Simulation summary

We ran HSE06+D3 on TiSn2S4Se2 (space group Cm) (on the lattice of ZrSn2S4Se2) and found that its calculated bandgap energy is 0.98 eV.

When Ca2CuF8 (space group C2/m) is calculated with hybrid DFT (HSE06), the calculated bandgap energy is 1.18 eV.

We ran WC on scheelite-type NaO4I (space group I41/a) and found that its calculated bandgap energy is 2.09 eV.

We ran DFT (PBEsol) on InAlSr6O2 (space group Fm-3m, #225) and found that its calculated bandgap energy is 0.00 eV.

We ran HSEsol on Mg2Ti2Ir2InAl (space group P-4m2) (+1% biaxial strain in the (001) plane, other dimensions held) and found that its calculated bandgap energy is 1.20 eV.

We ran r²SCANh on CdGeI4 (space group C2/m, #12) (external pressure of 4 GPa) and found that its calculated bandgap energy is 2.43 eV.

We ran MS-PBEl on Ba2Pt3AgSn4 (space group P-4m2) and found that its calculated bandgap energy is 0.00 eV.

When GaZnTi2 (space group P4/mmm, #123) (ε_biax = +3.6% in the (001) plane, all other strains zero) is calculated with WC, the calculated bandgap energy is 0.00 eV.

When zincblende zinc telluride (sheared by +2.4% between the [110] and [001] axes) is calculated with HISS, the calculated bandgap energy is 2.56 eV. Experiment gives unstrained ZnTe (cubic, F-43m) a band gap of 2.2 eV (298 K).

When Au5AsS4 (space group P-1, #2) is calculated with DFT (r2SCAN), the calculated bandgap energy is 0.00 eV.

We ran AM05 on Co2PbF6 (space group P-31m, #162) and found that its calculated bandgap energy is 0.00 eV.

We ran PBE0 on HgK2SiTe4 (space group I-42m, #121) and found that its calculated bandgap energy is 2.25 eV.